Simulation summary

With HSE06+D3(BJ), we obtain for Cl substituting for O (Cl_O) (2-fold site) in ZnP2O4H4 in Pmma (1 of 16 replaced) a computed width of the largest electronic gap close to E_F of 2.988 eV, a computed ε(lowest unoccupied) − ε(highest occupied) of 1.847 eV, a net μ_spin per cell of 1 μ_B and a largest local magnetic moment (spin contribution) of 0.128 μ_B.